Simulation summary

compound  system  method  remark  occupied defect-level position referred to E_CBM (Kohn-Sham), q = -1, as a hydroxyl beside two trapped electrons [eV]
H interstitial in amorphous In-Ga-Sn-O (In:Ga:Sn = 1:1:1)  site mean  r2SCAN meta-GGA  a learned potential made the glass; not checked against measurements; leaves out levels buried in the valence band, so may be too shallow; some of its traps are shallow in r2SCAN, and may ionise in a larger cell  -0.32